DFT results

Task: estimate the vdW-DF2 result for indium aluminum gallium selenide (In9AlGa2Se12) [P31m] (remark: doubtful: it includes the strain energy of another functional's geometry).
Answer: ΔE_mix vs. P3m1 In3GaSe4 and P3m1 In3AlSe4 -2.650 meV atom⁻¹